AlIn₃P₃Sb in Cm, monoclinic by PET-OMat-S+D3(BJ) (machine-learned potential) → volume 26.1 Å³ per atom
SnCdMg₂Te₄ in P2/m, monoclinic by HSE06 → theoretical band gap 0.00 eV